Crystal	System	Method	Remark	Result
InGaZnO4 quenched into the amorphous state at 270 K ps⁻¹	In atom (neighbours O at 2.08, 2.09, 2.14, 2.17 and 2.24 Å; nearest metal Ga at 3.04 Å), quenched, defect-free, sample ID 8	r2SCAN ΔSCF	not checked against measurements; a learned potential made the glass	In 3d core-level shift (CLS) from the mean In binding energy in the pristine film 0.55 eV
amorphous InGaZnO_x (In/Ga/Zn molar ratio 3/1/2)	In atom (neighbours O at 2.02, 2.07, 2.08, 2.22 and 2.33 Å; nearest metal Zn at 2.99 Å; 2.72 Å from the defect) at interstitial H (charge +1; as a hydroxyl; nearest metals In at 2.6 Å, In at 2.7 Å, In at 2.7 Å, Zn at 2.9 Å and Ga at 3.0 Å)	r2SCAN ΔSCF	not checked against measurements; a learned potential made the glass; the structure isn't a minimum in HSE06; without the cell's charged background, about 0.2 eV higher per unit of positive charge	In 3d core-level shift (CLS) from the mean In binding energy in the pristine film 0.01 eV
amorphous InGaZnO_x (In/Ga/Zn molar ratio 1/1/4)	In atom (neighbours O at 2.07, 2.10, 2.12, 2.21, 2.30 and 2.33 Å; nearest metal Zn at 2.97 Å), quenched, defect-free, sample ID 4	r2SCAN ΔSCF	not checked against measurements; a learned potential made the glass	In 3d core-level shift (CLS) from the mean In binding energy in the pristine film -0.05 eV
amorphous In-Ga-Zn oxide (In:Ga:Zn = 2:1:1)	In atom (with a share of the trapped electrons; neighbours O at 2.17 and 2.23 Å; nearest metal Ga at 3.01 Å; 3.64 Å from the defect) at an O vacancy holding one H (charge -1; as H on metal; the missing O was bonded to 1 In and 2 Ga; nearest metals Ga at 1.8 Å, In at 2.1 Å, Ga at 2.7 Å, In at 3.2 Å and Zn at 3.3 Å)	r2SCAN ΔSCF	not checked against measurements; a learned potential made the glass; it may ionize in a larger cell; metals trap two of the electrons, and in HSE06 such forms are almost never as stable as charge +1; includes a lasting rearrangement of the glass; without the cell's charged background, about 0.2 eV higher per unit of positive charge	In 3d core-level shift (CLS) from the mean In binding energy in the pristine film -0.81 eV
amorphous oxide of In and Zn in the atomic ratio 1:1	In atom (neighbours O at 2.15, 2.20, 2.21, 2.22, 2.36 and 2.39 Å; nearest metal In at 3.23 Å), quenched, defect-free, sample ID 1	LAK ΔSCF on r2SCAN geometries	not checked against measurements; a learned potential made the glass	In 3d core-level shift (CLS) from the mean In binding energy in the pristine film 0.44 eV
amorphous oxide of In and Zn in the atomic ratio 1:3	metal with a share of the trapped electrons at interstitial H (charge -1; with two electrons trapped on metals)	r2SCAN ΔSCF	not checked against measurements; a learned potential made the glass; without the cell's charged background, about 0.2 eV higher per unit of positive charge; most sites may ionize in a larger cell; some sites include a lasting rearrangement of the glass; most sites are probably less stable than at charge +1	In 3d ⟨ΔE_b⟩ over 14 In sites (zero at the mean In binding energy of the film without defects) -0.46 eV; lowest In 3d chemical shift from the mean indium binding energy in the defect-free film (14 sites where the atom is indium) -0.81 eV; In 3d core-level shift (CLS) from the mean In 3d BE of the defect-free film, maximum across the 14 sites that are In -0.18 eV; average In 3d binding energy shift of the 4 In atoms coordinated by 3 O, with respect to the In average in the defect-free film -0.57 eV; average In 3d binding energy shift of the 8 In atoms coordinated by 4 O, with respect to the In average in the defect-free film -0.44 eV; Zn 2p ⟨ΔE_b⟩ over 9 Zn sites (zero at the mean Zn binding energy of the film without defects) -0.30 eV
amorphous InGaZnO4 capped with amorphous SiO2	In atom (bonded to 5 O at 1.98 to 2.24 Å; 2.9 Å from the defect's centre; 0.2 Å into the amorphous SiO2 from the interface) at an O vacancy with added H (charge +1; 0.4 Å into the amorphous SiO2 from the interface) in a stack	HSE06 ΔSCF	atoms' shifts narrowly missed their lab check; one small model of the interface; includes this model's interface dipole	ΔBE(In 3d) vs. the interior mean of defect-free amorphous InGaZnO4 0.92 eV
amorphous InGaZnO_x (In/Ga/Zn molar ratio 1/1/2)	In atom (with a share of the trapped electrons; neighbours O at 2.10, 2.15 and 2.23 Å; nearest metal Zn at 2.78 Å; 1.76 Å from the defect) at an O vacancy (charge 0; the missing O was bonded to 1 In and 2 Zn; nearest metals In at 1.8 Å, Zn at 1.8 Å, Zn at 2.2 Å, Zn at 2.8 Å and In at 3.4 Å)	HSE06 ΔSCF on r2SCAN geometries	not checked against measurements; a learned potential made the glass	In 3d core-level shift (CLS) from the mean In binding energy in the pristine film -0.48 eV
amorphous InGaZnO4 capped with amorphous HfO2	In atom (bonded to 6 O at 2.05 to 2.38 Å; 5.5 Å into the amorphous InGaZnO4 from the interface) in a stack	PBEsol ΔSCF on HSE06 geometries	atoms' shifts narrowly missed their lab check; one small model of the interface	In 3d binding energy shift relative to the average inside the amorphous InGaZnO4 -0.01 eV; initial-state shift ΔE_B of the In 3d level relative to its mean in the interior of the amorphous InGaZnO4 -0.03 eV; In 3d binding-energy shift due to final-state effects (reference: average line inside the amorphous InGaZnO4 film) 0.02 eV
amorphous oxide of In and Ga in the atomic ratio 1:5	In atom (with a share of the trapped electrons; neighbours O at 2.18, 2.18, 2.23 and 2.42 Å; nearest metal Ga at 2.64 Å; 1.52 Å from the defect) at an O vacancy (charge 0; the missing O was bonded to 1 In and 2 Ga; nearest metals In at 1.5 Å, Ga at 1.8 Å, Ga at 2.5 Å, Ga at 3.4 Å and Ga at 3.7 Å)	HSE06 ΔSCF on r2SCAN geometries	not checked against measurements; a learned potential made the glass	In 3d core-level shift (CLS) from the mean In binding energy in the pristine film -0.10 eV
amorphous InGaZnO_x (In/Ga/Zn molar ratio 10/1/1)	In atom (neighbours O at 2.10, 2.14, 2.18 and 2.27 Å; H at 1.90 Å; nearest metal In at 3.27 Å; 1.9 Å from the defect) at an O vacancy holding one H (charge +1; as H on metal; the missing O was bonded to 3 In; nearest metals In at 2.1 Å, In at 2.2 Å, In at 2.3 Å, In at 3.5 Å and In at 3.8 Å)	r2SCAN ΔSCF	not checked against measurements; a learned potential made the glass; without the cell's charged background, about 0.2 eV higher per unit of positive charge	In 3d core-level shift (CLS) from the mean In binding energy in the pristine film 0.45 eV
In2O3 in the amorphous phase	In atom (neighbours O at 2.12, 2.13, 2.14, 2.15 and 2.25 Å; nearest metal In at 3.23 Å; 2.0 Å from the defect) at an O vacancy (charge +2; the missing O was bonded to 4 In; nearest metals In at 2.0 Å, In at 2.4 Å, In at 2.5 Å, In at 2.7 Å and In at 3.2 Å)	HSE06 ΔSCF on r2SCAN geometries	not checked against measurements; a learned potential made the glass; includes a lasting rearrangement of the glass; without the cell's charged background, about 0.2 eV higher per unit of positive charge	In 3d core-level shift (CLS) from the mean In binding energy in the pristine film 0.56 eV
amorphous InGaZnO_x (In/Ga/Zn molar ratio 4/2/3)	metal atom (of those within 4 Å) whose 1s level changes most at interstitial H (charge +1)	r2SCAN ΔSCF	not checked against measurements; a learned potential made the glass; without the cell's charged background, about 0.2 eV higher per unit of positive charge; some sites aren't minima in HSE06; some sites include a lasting rearrangement of the glass	In 3d ⟨ΔE_b⟩ over 9 In sites (zero at the mean In binding energy of the film without defects) 0.14 eV; lowest In 3d chemical shift from the mean indium binding energy in the defect-free film (9 sites where the atom is indium) -0.42 eV; In 3d core-level shift (CLS) from the mean In 3d BE of the defect-free film, maximum across the 9 sites that are In 0.39 eV; average In 3d binding energy shift of the 5 In atoms coordinated by 5 O, with respect to the In average in the defect-free film 0.14 eV; average In 3d binding energy shift of the 3 In atoms coordinated by 6 O, with respect to the In average in the defect-free film 0.06 eV
In0.5Al0.5As/In0.5Ga0.5As(001) with the In0.5Al0.5As coherently strained to the substrate	In atom (bonded to 4 As at 2.62 Å; 0.7 Å into the In0.5Al0.5As from the interface) in a stack	r2SCAN ΔSCF on HSE06 geometries	atoms' shifts narrowly missed their lab check; one small model of the interface; the alloy is an ordered stand-in; includes this model's interface dipole	In 3d core-level shift with respect to the mean binding energy in the In0.5Ga0.5As interior 0.06 eV
amorphous oxide of In and Ga in the atomic ratio 1:1	In atom (neighbours O at 2.06, 2.09, 2.12, 2.15 and 2.39 Å; nearest metal In at 3.29 Å; 2.2 Å from the defect) at an O vacancy (charge +2; the missing O was bonded to 2 In and 1 Ga; nearest metals In at 2.2 Å, In at 2.2 Å, Ga at 2.3 Å, Ga at 3.5 Å and Ga at 3.5 Å)	r2SCAN ΔSCF	not checked against measurements; a learned potential made the glass; without the cell's charged background, about 0.2 eV higher per unit of positive charge	In 3d core-level shift (CLS) from the mean In binding energy in the pristine film 0.66 eV
amorphous In-Zn oxide (In:Zn = 5:1)	In atom (with a share of the trapped electrons; neighbours O at 2.09, 2.24, 2.30, 2.35 and 2.61 Å; nearest metal In at 2.83 Å; 2.66 Å from the defect) at interstitial H (charge -1; as a hydroxyl; nearest metals In at 2.4 Å, In at 2.7 Å, In at 2.7 Å, In at 2.7 Å and In at 2.8 Å)	HSE06 ΔSCF on r2SCAN geometries	not checked against measurements; a learned potential made the glass; it may ionize in a larger cell; metals trap two of the electrons, and in HSE06 such forms are almost never as stable as charge +1; without the cell's charged background, about 0.2 eV higher per unit of positive charge	In 3d core-level shift (CLS) from the mean In binding energy in the pristine film -0.55 eV
amorphous oxide of In and Ga in the atomic ratio 2:1	In atom (neighbours O at 2.09, 2.10, 2.17 and 2.26 Å; H at 1.77 Å; nearest metal In at 3.24 Å; 1.77 Å from the defect) at an O vacancy holding one H (charge +1; as H on metal; the missing O was bonded to 2 In and 1 Ga; nearest metals In at 1.9 Å, In at 2.1 Å, Ga at 2.6 Å, Ga at 3.1 Å and Ga at 3.3 Å)	LAK ΔSCF on r2SCAN geometries	not checked against measurements; a learned potential made the glass; without the cell's charged background, about 0.2 eV higher per unit of positive charge	In 3d core-level shift (CLS) from the mean In binding energy in the pristine film 0.05 eV
zinc-blende indium phosphide	missing P atom, charge -1, atom: In with 3 P at 2.59 to 2.74 Å and 1 In at 3.04 Å, 2.2 Å from the defect	r2SCAN ΔSCF	such values missed their lab check, which had only other elements; one k-point can split like atoms by about 0.3 eV	In 3d core-level shift relative to the perfect crystal -0.46 eV; initial-state contribution to the In 3d core-level shift relative to the perfect crystal -0.26 eV; final-state contribution to the In 3d core-level shift relative to the perfect crystal -0.20 eV
amorphous InGa3Zn2O8 capped with amorphous HfO2	In atom (bonded to 3 O at 2.11 to 2.24 Å and 1 Zn at 2.76 Å; 1.6 Å from the defect's centre; 1.4 Å into the amorphous InGa3Zn2O8 from the interface) at an O vacancy (charge 0; 2.5 Å into the amorphous InGa3Zn2O8 from the interface) in a stack	HSE06 ΔSCF	atoms' shifts narrowly missed their lab check; one small model of the interface	defect-induced shift in the In 3d binding energy of the same atom 0.16 eV
amorphous InGaZnO_x (In/Ga/Zn molar ratio 2/1/2)	In atom (neighbours O at 2.06, 2.17, 2.22 and 2.34 Å; H at 1.93 and 1.94 Å; nearest metal In at 2.88 Å; 1.93 Å from the defect) at an O vacancy holding two H (charge 0; as two H on metals; the missing O was bonded to 2 In and 2 Zn; nearest metals In at 2.2 Å, In at 2.2 Å, Zn at 2.6 Å, Zn at 3.1 Å and In at 3.7 Å)	r2SCAN ΔSCF	not checked against measurements; a learned potential made the glass	In 3d core-level shift (CLS) from the mean In binding energy in the pristine film -0.35 eV
amorphous oxide of In and Ga in the atomic ratio 1:2	In atom (with a share of the trapped electrons; neighbours O at 2.02, 2.12 and 2.19 Å; nearest metal Ga at 2.54 Å; 2.08 Å from the defect) at an O vacancy (charge 0; the missing O was bonded to 1 In and 2 Ga; nearest metals Ga at 1.4 Å, Ga at 2.0 Å, In at 2.1 Å, Ga at 3.4 Å and Ga at 3.4 Å)	r2SCAN ΔSCF	not checked against measurements; a learned potential made the glass	In 3d core-level shift (CLS) from the mean In binding energy in the pristine film -0.30 eV
amorphous In3GaZn2O8 capped with amorphous Al2O3	In atom (bonded to 4 O at 2.03 to 2.12 Å; 3.5 Å from the defect's centre; 4.9 Å into the amorphous In3GaZn2O8 from the interface) at an O vacancy with added 2 H (charge +2; 2.0 Å into the amorphous In3GaZn2O8 from the interface) in a stack	HSE06 ΔSCF	atoms' shifts narrowly missed their lab check; one small model of the interface; includes a wider rearrangement of the stack; the passivant doesn't stay bonded at the defect	ΔBE(In 3d) vs. the interior mean of defect-free amorphous In3GaZn2O8 0.94 eV
amorphous In-Zn oxide (In:Zn = 2:1)	In atom (neighbours O at 2.12, 2.13, 2.19, 2.31 and 2.59 Å; H at 1.82 Å; nearest metal In at 3.19 Å; 1.82 Å from the defect) at an O vacancy holding two H (charge 0; as two H on metals; the missing O was bonded to 4 In; nearest metals In at 2.1 Å, In at 2.2 Å, In at 2.7 Å, In at 3.0 Å and In at 3.5 Å)	r2SCAN ΔSCF	not checked against measurements; a learned potential made the glass; the structure isn't a minimum in HSE06	In 3d core-level shift (CLS) from the mean In binding energy in the pristine film 0.14 eV
amorphous oxide of In and Zn in the atomic ratio 1:5	In atom (neighbours O at 2.12, 2.16, 2.19 and 2.32 Å; H at 1.82 Å; nearest metal Zn at 3.06 Å; 1.82 Å from the defect) at an O vacancy holding one H (charge +1; as H on metal; the missing O was bonded to 3 In; nearest metals In at 2.1 Å, In at 2.2 Å, In at 2.9 Å, In at 3.5 Å and Zn at 3.6 Å)	LAK ΔSCF on r2SCAN geometries	not checked against measurements; a learned potential made the glass; without the cell's charged background, about 0.2 eV higher per unit of positive charge	In 3d core-level shift (CLS) from the mean In binding energy in the pristine film 0.27 eV